{"compound": "PH3 on a (2×2)-O overlayer at fcc hollows on Ir(111), θ_O = 1/4 ML", "system": "molecular adsorption, coverage 0.98 nm⁻²", "method": "r2SCAN+rVV10", "remark": "at best metastable, as a reacted form is lower in r2SCAN+rVV10", "Q_Bader(adsorbate), net [e]": 0.41, "Φ(with adsorbate) − Φ(without adsorbate) [eV]": -0.78}
{"compound": "corundum (alumina)", "system": "vacancy-hydrogen pair (V_O–H_i), charge 0, spin 1/2, about C1 symmetry, nucleus: O with 4 Al at 1.80 to 2.02 Å, 2.02 Å from the atom with the most spin", "method": "HSE", "remark": "this charge is never the stable one", "¹⁷O A_iso [MHz]": -130, "¹⁷O anisotropic hfi parameter (A∥ − a)/2 [MHz]": -10.8, "¹⁷O NQCC [MHz]": 2.10, "nuclear quadrupole coupling asymmetry η": 0.22, "Voronoi atomic spin population ρ [electrons]": 0.082, "spin-up minus spin-down s occupation in the atom's PAW sphere [electrons]": 0.014}